compound	space group	case	method	remark	result
SnGeSe4	C2/m	-	PBE+D3(BJ)	-	mean interlayer distance 5.944 Å
Zr2SSe2Te	-	2D slab	r2SCAN meta-GGA	-	electron affinity 5.00 eV
Al2Ga2InSb5	Cm	point defect In_{Al}^{0} (site 1 of 2), 30-atom host supercell, chemical potentials taken from the elemental phases	PBEsol+D3(BJ)	doubtful: it includes the strain energy of another functional's geometry	E_f -0.12 eV
double perovskite Cs2AgInF6	Fm-3m	O substituting for F, 8.33% O	PW91	-	total spin moment per cell 0.998 Bohr magnetons; highest spin moment of any atom 0.350 Bohr magnetons